First-principles data

1. CoSi2 (space group Fm-3m), randomly placed Ar atoms on Co sites, 2.9 per 100 lattice sites, or 9% of the Co sites: DFT-PBEsol (remark: many defects may have changed form on relaxing) root-mean-square displacement of atoms from their ideal lattice positions 0.30 Å, largest principal strain against the perfect crystal at equal volume, in any cell, uncertain by up to 2 points 1.4 %
2. Al (space group Fm-3m), randomly placed Zn atoms on Al sites, 12.0 per 100 lattice sites: DFT-PBEsol root-mean-square displacement of atoms from their ideal lattice positions 0.02 Å, largest principal strain against the perfect crystal at equal volume, in any cell, uncertain by up to 2 points 0.9 %